{"compound": "Si/SiGe (65.625% Ge), pseudomorphic on Si₀.₇₅Ge₀.₂₅(001)", "method": "HSE06 + spin-orbit coupling", "conduction band offset ΔEc (positive if lower in the first layer) [eV]": 0.392, "valence band offset ΔEv (positive if lower in the second layer) [eV]": -0.563, "theoretical bandgap of the first layer [eV]": 0.961, "theoretical bandgap of the second layer [eV]": 0.789}
{"compound": "InAlP (56.25% In)/GaPSb (43.75% Sb), pseudomorphic on Al₀.₀₆₂₅Ga₀.₉₃₇₅As(001)", "method": "HSE06 + spin-orbit coupling", "conduction band offset ΔEc (positive if lower in the first layer) [eV]": 0.152, "valence band offset ΔEv (positive if lower in the second layer) [eV]": -1.01, "theoretical bandgap of the first layer [eV]": 2.20, "theoretical bandgap of the second layer [eV]": 1.35}
{"compound": "GaAs/AlGaAs (81.25% Al), pseudomorphic on GaAs₀.₄₃₇₅P₀.₅₆₂₅(001)", "method": "HSE06 + spin-orbit coupling", "conduction band offset ΔEc (positive if lower in the first layer) [eV]": -0.145, "valence band offset ΔEv (positive if lower in the second layer) [eV]": 0.501, "theoretical bandgap of the first layer [eV]": 1.42, "theoretical bandgap of the second layer [eV]": 1.77}
{"compound": "ZnCdTe (62.5% Zn)/ZnCdTe (75% Zn), pseudomorphic on Zn₀.₇₅Cd₀.₂₅Te(001)", "method": "HSE06 + spin-orbit coupling", "conduction band offset ΔEc (positive if lower in the first layer) [eV]": 0.0743, "valence band offset ΔEv (positive if lower in the second layer) [eV]": 0.0266, "theoretical bandgap of the first layer [eV]": 1.62, "theoretical bandgap of the second layer [eV]": 1.72}
{"compound": "β-Ga₂O₃/β-(Al₀.₁₂₅Ga₀.₈₇₅)₂O₃, pseudomorphic on β-Al₀.₇₅Ga₁.₂₅O₃(2̄01)", "method": "a dielectric-dependent hybrid + spin-orbit coupling", "conduction band offset ΔEc (positive if lower in the first layer) [eV]": 0.176, "theoretical bandgap of the first layer [eV]": 5.21, "theoretical bandgap of the second layer [eV]": 5.42}
{"compound": "Al₀.₈₇₅Ga₀.₁₂₅As₀.₉₃₇₅Sb₀.₀₆₂₅/GaAsSb (12.5% Sb), pseudomorphic on InP(001)", "method": "HSE06 + spin-orbit coupling", "conduction band offset ΔEc (positive if lower in the first layer) [eV]": -0.458, "valence band offset ΔEv (positive if lower in the second layer) [eV]": -0.521, "theoretical bandgap of the first layer [eV]": 1.55, "theoretical bandgap of the second layer [eV]": 0.569}
{"compound": "LaInO₃/KTa₀.₇₅Nb₀.₂₅O₃, pseudomorphic on PrScO₃(001)", "method": "a dielectric-dependent hybrid + spin-orbit coupling", "remark": "this method failed a lab check: barrier for electrons", "conduction band offset ΔEc (positive if lower in the first layer) [eV]": -1.59}
{"compound": "InAlN (31.25% In)/AlGaN (31.25% Al), pseudomorphic on GaN(0001)", "method": "HSE06 + spin-orbit coupling", "conduction band offset ΔEc (positive if lower in the first layer) [eV]": 0.575, "theoretical bandgap of the second layer [eV]": 3.80}
{"compound": "β-Al₀.₅In₀.₅GaO₃/β-AlIn₀.₅Ga₀.₅O₃, pseudomorphic on β-Ga₂O₃(001)", "method": "a dielectric-dependent hybrid + spin-orbit coupling", "conduction band offset ΔEc (positive if lower in the first layer) [eV]": 0.172, "theoretical bandgap of the first layer [eV]": 4.81, "theoretical bandgap of the second layer [eV]": 5.14}
{"compound": "InGaP (18.75% In)/In₀.₄₃₇₅Ga₀.₅₆₂₅As₀.₆₈₇₅P₀.₃₁₂₅, pseudomorphic on GaAs(001)", "method": "HSE06 + spin-orbit coupling", "conduction band offset ΔEc (positive if lower in the first layer) [eV]": -0.347, "valence band offset ΔEv (positive if lower in the second layer) [eV]": -0.364, "theoretical bandgap of the first layer [eV]": 1.85, "theoretical bandgap of the second layer [eV]": 1.14}
{"compound": "AlAsSb (43.75% Sb)/GaAsSb (43.75% Sb), pseudomorphic on InP(001)", "method": "HSE06 + spin-orbit coupling", "conduction band offset ΔEc (positive if lower in the first layer) [eV]": -0.377, "valence band offset ΔEv (positive if lower in the second layer) [eV]": -0.485, "theoretical bandgap of the first layer [eV]": 1.55, "theoretical bandgap of the second layer [eV]": 0.690}
{"compound": "β-Al₁.₂₅In₀.₂₅Ga₀.₅O₃/β-(Al₀.₂₅Ga₀.₇₅)₂O₃, pseudomorphic on β-Ga₂O₃(001)", "method": "a dielectric-dependent hybrid + spin-orbit coupling", "conduction band offset ΔEc (positive if lower in the first layer) [eV]": -0.285, "theoretical bandgap of the first layer [eV]": 5.92, "theoretical bandgap of the second layer [eV]": 5.39}
{"compound": "GaN/Al0.1875Ga0.8125N on AlN(0001)", "method": "HSE06 + spin-orbit coupling", "conduction band offset ΔEc (positive if lower in the first layer) [eV]": 0.221, "theoretical bandgap of the first layer [eV]": 3.32, "theoretical bandgap of the second layer [eV]": 3.69}
{"compound": "InAs/InPSb (37.5% Sb), pseudomorphic on InAs(001)", "method": "HSE06 + spin-orbit coupling", "conduction band offset ΔEc (positive if lower in the first layer) [eV]": 0.445, "valence band offset ΔEv (positive if lower in the second layer) [eV]": -0.214, "theoretical bandgap of the first layer [eV]": 0.300, "theoretical bandgap of the second layer [eV]": 0.531}
{"compound": "Si₀.₅₆₂₅Ge₀.₃₁₂₅Sn₀.₁₂₅/SiGe (53.125% Ge), pseudomorphic on Si(001)", "method": "HSE06 + spin-orbit coupling", "conduction band offset ΔEc (positive if lower in the first layer) [eV]": 0.0990, "valence band offset ΔEv (positive if lower in the second layer) [eV]": 0.212, "theoretical bandgap of the first layer [eV]": 0.448, "theoretical bandgap of the second layer [eV]": 0.758}
{"compound": "In₀.₁₂₅Al₀.₈₁₂₅Ga₀.₀₆₂₅As₀.₆₈₇₅P₀.₃₁₂₅/AlGaAs (56.25% Al), pseudomorphic on GaP₀.₈₇₅Sb₀.₁₂₅(110)", "method": "HSE06 + spin-orbit coupling", "conduction band offset ΔEc (positive if lower in the first layer) [eV]": 0.185, "valence band offset ΔEv (positive if lower in the second layer) [eV]": -0.257, "theoretical bandgap of the first layer [eV]": 1.64, "theoretical bandgap of the second layer [eV]": 1.56}
{"compound": "Ge/Si₀.₆₈₇₅Ge₀.₁₈₇₅Sn₀.₁₂₅, pseudomorphic on Ge(001)", "method": "HSE06 + spin-orbit coupling", "conduction band offset ΔEc (positive if lower in the first layer) [eV]": -0.327, "valence band offset ΔEv (positive if lower in the second layer) [eV]": 0.326, "theoretical bandgap of the first layer [eV]": 0.716}
{"compound": "K0.5Na0.5NbO3/SrZrO3 on SrSnO3(001)", "method": "a dielectric-dependent hybrid + spin-orbit coupling", "remark": "this method failed a lab check: barrier for electrons", "conduction band offset ΔEc (positive if lower in the first layer) [eV]": 2.35}
{"compound": "GaAs/AlAs, pseudomorphic on GaAs₀.₈₁₂₅P₀.₁₈₇₅(001)", "experiment": "the interface of GaAs with AlAs: conduction band offset = 0.29 eV (AlAs's edge is the higher, 300 K), valence band offset = 0.42 eV (GaAs's edge is the higher)", "method": "HSE06 + spin-orbit coupling", "conduction band offset ΔEc (positive if lower in the first layer) [eV]": -0.0341, "valence band offset ΔEv (positive if lower in the second layer) [eV]": 0.596, "theoretical bandgap of the first layer [eV]": 1.35, "theoretical bandgap of the second layer [eV]": 1.91}
{"compound": "KNbO₃/BaTiO₃, pseudomorphic on K₀.₅Na₀.₅TaO₃(001)", "method": "a dielectric-dependent hybrid + spin-orbit coupling", "remark": "this method failed a lab check: barrier for electrons", "conduction band offset ΔEc (positive if lower in the first layer) [eV]": 0.496}
{"compound": "GaSb/AlP0.0625Sb0.9375 on GaSb(001)", "method": "HSE06 + spin-orbit coupling", "conduction band offset ΔEc (positive if lower in the first layer) [eV]": 0.401, "valence band offset ΔEv (positive if lower in the second layer) [eV]": 0.501, "theoretical bandgap of the first layer [eV]": 0.589, "theoretical bandgap of the second layer [eV]": 1.49}
{"compound": "Mg0.375Zn0.625O/ZnO on Cd0.125Zn0.875O(10−10)", "method": "HSE06 + spin-orbit coupling", "conduction band offset ΔEc (positive if lower in the first layer) [eV]": -0.488, "theoretical bandgap of the first layer [eV]": 3.21, "theoretical bandgap of the second layer [eV]": 2.40}
{"compound": "Ge/AlGaAs (93.75% Al), pseudomorphic on GaAs(110)", "method": "HSE06 + spin-orbit coupling", "remark": "this method failed a lab check: barrier for electrons", "conduction band offset ΔEc (positive if lower in the first layer) [eV]": 0.0474}
{"compound": "ZnCdSe (81.25% Zn)/HgZnSe (25% Hg), pseudomorphic on GaAs(001)", "method": "HSE06 + spin-orbit coupling", "conduction band offset ΔEc (positive if lower in the first layer) [eV]": -0.414, "valence band offset ΔEv (positive if lower in the second layer) [eV]": -0.193, "theoretical bandgap of the first layer [eV]": 2.07, "theoretical bandgap of the second layer [eV]": 1.46}